[r2SCAN meta-GGA] N-phase NaNbO3(11-20) slab, 8.2 Å thick layer: mean nearest-neighbor separation = 1.941 Å, geometric slab thickness excluding atomic radii = 8.887 Å, shortest interatomic distance d_min = 1.729 Å
[DFT (PBE)] TiPdAlAs(100) slab (Pmn21, no. 31), 3.6 Å thick layer: mean nearest-neighbor separation = 2.436 Å, geometric slab thickness excluding atomic radii = 1.940 Å, shortest interatomic distance d_min = 2.429 Å
[r2SCAN meta-GGA] Ba2S3(110) slab (I41md, no. 109), 6.2 Å thick layer: mean nearest-neighbor separation = 2.659 Å, geometric slab thickness excluding atomic radii = 5.161 Å, shortest interatomic distance d_min = 2.094 Å
[r2SCAN meta-GGA] In2Ga3PAs4 (R3m), (11-20) surface, 4.1 Å film: mean nearest-neighbor separation = 2.411 Å, geometric slab thickness excluding atomic radii = 2.863 Å, shortest interatomic distance d_min = 2.322 Å
[DFT (PBEsol)] GaAlAs2 (Cm), (010) surface, 6.0 Å film: mean nearest-neighbor separation = 2.453 Å, geometric slab thickness excluding atomic radii = 4.516 Å, shortest interatomic distance d_min = 2.436 Å
[DFT-LDA] Cu2NI(100) slab (I-4m2, no. 119), 5.3 Å thick layer: mean nearest-neighbor separation = 1.963 Å, geometric slab thickness excluding atomic radii = 5.648 Å, shortest interatomic distance d_min = 1.775 Å
[DFT-LDA] MnZnS2, (110) film, about 7 Å thick ({100} on the underlying cubic axes), with Mg for the outermost Mn: mean nearest-neighbor separation = 2.436 Å, z_max − z_min of the atomic positions = 5.141 Å, nearest-neighbour distance from a substitution site to the rest of the slab = 2.447 Å
[DFT (PBEsol)] In2NP, thin film exposing the (100) face, approximately 8 Å thick, indexed in the ordered unit cell, with Sb on the outermost P sites: mean nearest-neighbor separation = 2.236 Å, z_max − z_min of the atomic positions = 7.490 Å, nearest-neighbour distance from a substitution site to the rest of the slab = 2.759 Å
[DFT (PBEsol)] In2GaAs2Sb(11-20) slab (P3m1, no. 156), 4.3 Å thick layer: mean nearest-neighbor separation = 2.540 Å, geometric slab thickness excluding atomic radii = 3.216 Å, shortest interatomic distance d_min = 2.407 Å
[DFT (PBEsol)] M-YNbO4(010) slab, 16.4 Å thick layer: mean nearest-neighbor separation = 1.935 Å, geometric slab thickness excluding atomic radii = 15.55 Å, shortest interatomic distance d_min = 1.838 Å
[DFT (PBEsol)] PtPdSi(100) slab (I-4m2, no. 119), 8.1 Å thick layer: mean nearest-neighbor separation = 2.410 Å, geometric slab thickness excluding atomic radii = 6.044 Å, shortest interatomic distance d_min = 2.392 Å
[DFT (PBEsol)] HfTi2N3(110) slab (I4/mmm, no. 139), 8.7 Å thick layer: mean nearest-neighbor separation = 2.060 Å, geometric slab thickness excluding atomic radii = 6.656 Å, shortest interatomic distance d_min = 2.001 Å
[DFT (PBE)] Zr3Ti2N5 (C2/m), (100) surface, 7.1 Å film: mean nearest-neighbor separation = 2.084 Å, geometric slab thickness excluding atomic radii = 6.298 Å, shortest interatomic distance d_min = 1.939 Å
[DFT (PBE)] pyrite-type CoTe2(110) slab, 8.9 Å thick layer: mean nearest-neighbor separation = 2.517 Å, geometric slab thickness excluding atomic radii = 8.692 Å, shortest interatomic distance d_min = 2.441 Å
[DFT (PBE)] ZrGe(10-10) slab (P63/mmc, no. 194), 6.6 Å thick layer: mean nearest-neighbor separation = 2.721 Å, geometric slab thickness excluding atomic radii = 5.171 Å, shortest interatomic distance d_min = 2.715 Å
[DFT (PBE)] PdPb2(101) slab (I4/mcm, no. 140), 9.1 Å thick layer: mean nearest-neighbor separation = 2.883 Å, geometric slab thickness excluding atomic radii = 7.372 Å, shortest interatomic distance d_min = 2.791 Å
[DFT (PBE)] CdHgSSe (R3m), (11-20) surface, 6.5 Å film: mean nearest-neighbor separation = 2.557 Å, geometric slab thickness excluding atomic radii = 4.802 Å, shortest interatomic distance d_min = 2.486 Å
[DFT (PBEsol)] BaTl2(10-11) slab (P63/mmc, no. 194), 8.0 Å thick layer: mean nearest-neighbor separation = 3.227 Å, geometric slab thickness excluding atomic radii = 6.507 Å, shortest interatomic distance d_min = 3.061 Å
[PBE+D3(BJ)] W2S3Se (Cm), sheet, 2 layers: mean nearest-neighbor separation = 2.428 Å, z_max − z_min of the atomic positions = 9.503 Å, average layer spacing d_avg = 6.192 Å
[DFT (PBEsol)] ordered ZnS0.4Se0.4Te0.2(11-20) slab (R3m, no. 160), 7.9 Å thick layer: mean nearest-neighbor separation = 2.352 Å, geometric slab thickness excluding atomic radii = 7.107 Å, shortest interatomic distance d_min = 2.242 Å
[DFT (PBEsol)] Ta3CN2 (Cm), (010) surface, 5.9 Å film: mean nearest-neighbor separation = 2.089 Å, geometric slab thickness excluding atomic radii = 4.264 Å, shortest interatomic distance d_min = 2.006 Å
[r2SCAN meta-GGA] InAl2Sb3(100) slab (I-4m2, no. 119), 11.1 Å thick layer: mean nearest-neighbor separation = 2.696 Å, geometric slab thickness excluding atomic radii = 9.637 Å, shortest interatomic distance d_min = 2.633 Å
[DFT (PBE)] corundum-type In2O3 (R-3c), (10-11) surface, 4.6 Å film: mean nearest-neighbor separation = 2.091 Å, geometric slab thickness excluding atomic radii = 2.845 Å, shortest interatomic distance d_min = 2.040 Å
[r2SCAN meta-GGA] Pb3Bi2Sb4Te12, isolated sheet: mean nearest-neighbor separation = 3.091 Å, z_max − z_min of the atomic positions = 11.26 Å, cell parameter a = 7.633 Å, b-axis length = 13.22 Å, average distance from Bi to its 6 nearest neighbors = 3.169 Å, average distance from Sb to its 6 nearest neighbors = 3.111 Å
[DFT (PBEsol)] 6H-ZnS(10-10) slab, 7.6 Å thick layer: mean nearest-neighbor separation = 2.212 Å, geometric slab thickness excluding atomic radii = 7.092 Å, shortest interatomic distance d_min = 2.079 Å
[DFT (PBEsol)] NiCoS2(10-10) slab (P-3m1, no. 164), 11.6 Å thick layer: mean nearest-neighbor separation = 2.228 Å, geometric slab thickness excluding atomic radii = 10.59 Å, shortest interatomic distance d_min = 2.175 Å
[DFT (PBE)] Sc2AlN3 (Immm), (010) surface, 4.5 Å film: mean nearest-neighbor separation = 2.093 Å, geometric slab thickness excluding atomic radii = 2.450 Å, shortest interatomic distance d_min = 2.026 Å
[DFT (PBEsol)] CoNiSi2(001) slab (P21, no. 4), 13.3 Å thick layer: mean nearest-neighbor separation = 2.298 Å, geometric slab thickness excluding atomic radii = 11.83 Å, shortest interatomic distance d_min = 2.263 Å
[DFT (PBEsol)] half-Heusler HfPtGe(110) slab, 8.6 Å thick layer: mean nearest-neighbor separation = 2.582 Å, geometric slab thickness excluding atomic radii = 6.649 Å, shortest interatomic distance d_min = 2.537 Å
[DFT (PBE)] FeSb2 (Pnnm), (010) surface, 9.8 Å film: mean nearest-neighbor separation = 2.563 Å, geometric slab thickness excluding atomic radii = 8.585 Å, shortest interatomic distance d_min = 2.543 Å
[DFT (PBEsol)] Li2Sn5(100) slab (P4/mbm, no. 127), 10.2 Å thick layer: mean nearest-neighbor separation = 2.967 Å, geometric slab thickness excluding atomic radii = 9.103 Å, shortest interatomic distance d_min = 2.933 Å
[DFT (PBEsol)] Al2GeSiO7 (Cm), (010) surface, 7.8 Å film: mean nearest-neighbor separation = 1.722 Å, geometric slab thickness excluding atomic radii = 6.900 Å, shortest interatomic distance d_min = 1.599 Å